Task: estimate the r2SCAN+rVV10 result for CuPd(110) on Hf-ended HfB2(0001) (aluminium diboride structure).
Answer: work of separation 4.89 J/m², work of adhesion (at most twice the metal's surface energy) 3.90 J/m², contact angle 0 degrees and spacing 2.23 Å

Q: What does r2SCAN+rVV10 give for tetragonal Cu₂S (101) deposited on orthorhombic Sr₂Nb₂O₇ (010)?
A: The work of separation is 0.50 J/m², the shortest distance across is 2.01 Å and the interface dipole is 0.21 eV.

Q: What does r2SCAN+rVV10 give for the interface between Nb (110) and bixbyite-type In₂O₃ (110) (remark: this method failed its lab check)?
A: The work of separation is 3.05 J/m², the work of adhesion (at most twice the metal's surface energy) is 3.05 J/m² and the contact angle is 77 degrees.

Task: estimate the r2SCAN+rVV10 result for the interface between Hf (0001) and Nb₂C (01−11) (remark: this method failed its lab check).
Answer: work of separation 4.05 J/m², work of adhesion (at most twice the metal's surface energy) 4.05 J/m² and contact angle 29 degrees

Q: What does r2SCAN+rVV10 give for orthorhombic Si₂N₂O (110) deposited on loellingite FeAs₂ (010)?
A: The work of separation is 1.14 J/m², the shortest distance across is 1.88 Å and the interface dipole is 0.02 eV.

Q: What does r2SCAN+rVV10 give for cubic BeSe (110) deposited on cubic RbGeI₃ (110)?
A: The work of separation is 0.24 J/m², the shortest distance across is 2.51 Å and the interface dipole is 0.20 eV.

Task: estimate the r2SCAN+rVV10 result for the interface between Re (0001) and SnO₂ (100) (remark: the interface didn't stay intact; this method failed a lab check: a work of adhesion's change between two substrates).
Answer: work of separation 3.20 J/m², work of adhesion (at most twice the metal's surface energy) 3.20 J/m² and contact angle 90 degrees

Q: What does r2SCAN+rVV10 give for rhombohedral SbI₃ (10-11) deposited on cubic Sc₄C₃ (100)?
A: The work of separation is 1.58 J/m², the shortest distance across is 2.04 Å and the interface dipole is 1.53 eV.

Q: What does r2SCAN+rVV10 give for P-3m1 Mg3Sb2(0001) on P-3m1 HfSe2(0001)?
A: The work of separation is 0.69 J/m², the shortest distance across is 2.74 Å and the interface dipole is -2.06 eV.

Task: estimate the r2SCAN+rVV10 result for cubic FeNi₃ (100) deposited on cubic TaN (100).
Answer: work of separation 3.19 J/m², shortest distance across 2.18 Å and contact potential 1.66 eV

Task: estimate the r2SCAN+rVV10 result for P42/mnm V8N(100) on Pm-3m TiIr3(100).
Answer: work of separation 6.56 J/m², shortest distance across 2.36 Å and contact potential -0.20 eV

Q: What does r2SCAN+rVV10 give for Au(111) on Ni2B(112) (CuAl2 structure)?
A: The work of separation is 3.14 J/m², the contact angle is 0 degrees and the spacing is 1.58 Å.

Q: What does r2SCAN+rVV10 give for Fm-3m LaP(100) on F-43m CdSe(100)?
A: The work of separation is 0.97 J/m², the shortest distance across is 2.58 Å and the interface dipole is -0.89 eV.

Q: What does r2SCAN+rVV10 give for orthorhombic RuAs₂ (010) deposited on rhombohedral KTbS₂ (0001)?
A: The work of separation is 0.31 J/m², the shortest distance across is 3.23 Å and the interface dipole is 2.83 eV.

Q: What does r2SCAN+rVV10 give for cubic RbF (100) deposited on β-Lu₂Si₂O₇ (110)?
A: The work of separation is 0.82 J/m², the shortest distance across is 2.14 Å and the interface dipole is -2.84 eV.

Q: What does r2SCAN+rVV10 give for I41/amd YSi2(001) on Cmcm AgCuS(010) (remark: this method failed a lab check: work of separation)?
A: The work of separation is 1.37 J/m².